First-principles data

r²SCAN run on amorphous phase of InGaZnO4 (270 K/ps quench), O atom (bonded to 3 In and 1 Zn; 3.85 Å from the defect) at an O vacancy holding one H (charge +1; as H on metal; the missing O was bonded to 1 In and 3 Zn; nearest metals Zn at 1.9 Å, Zn at 2.3 Å, In at 2.6 Å, Zn at 2.9 Å and Ga at 3.2 Å) (remark: such values missed their lab check; a learned potential made the glass; includes a lasting rearrangement of the glass) finished: quadrupole coupling C_Q of ¹⁷O = 1.54 MHz, field-gradient asymmetry η = 0.38